Formula, Space group, System, Theory, Remark, Result
Ga₂AlN₂Sb, P3m1, -, GGA-PBE, -, formation energy -0.38 eV/atom
Zr₃GeO₈, Amm2, -, r²SCAN, -, conduction-band effective mass 0.76 m_0
SnSi4Ge5, I-4, "+2% uniaxial strain along [100], other dimensions held", GFN1-xTB (tight binding), -, orientationally averaged effective hole mass (harmonic average) 0.171 m_0; elastic strain energy 3.408 meV/atom; uniaxial tensile stress (negative in compression) 2.255 GPa
In₂TeS, Cm, -, LDA, -, calculated band gap Eg 0.70 eV
WS₂, -, 2D form, rev-vdW-DF2, -, calculated lowest direct band-gap energy E_dir 1.892 eV
Ga₂AlN₃, P3m1, (0001)-plane biaxial strain: -1%, GGA-PBEsol, -, conduction-band effective mass 0.23 m_0
Zn₅S₄Se, R3m, "-2.25% [11-20] uniaxial strain, lateral dimensions fixed", Stillinger-Weber (force field), -, elastic strain energy 4.117 meV/atom; uniaxial tensile stress (negative in compression) -3.076 GPa
Al₈P₇As, R3m, -, GGA-PBE, -, calculated band gap Eg 1.28 eV
ScGaAl₂N₄, Cm, -, r2SCAN+rVV10, doubtful: it includes the strain energy of another functional's geometry, formation energy -1.46 eV/atom
KNaTiO₃, C2/c, -, GGA-PBEsol, -, "lattice parameter a 5.761 angstrom; unit-cell edge length b 10.99 angstrom; cell length c 5.441 angstrom; D_calc 3.073 g/cm3; average nearest-neighbor distance 2.067 angstrom; ∠(a, c) of the conventional cell 97.55 degrees"
SiSn, P6₃/mmc, -, TASK, -, calculated lowest direct band-gap energy E_dir 0.945 eV
TlGaTe₂, -, 2D form, GGA-PBE, doubtful, electron affinity 3.99 eV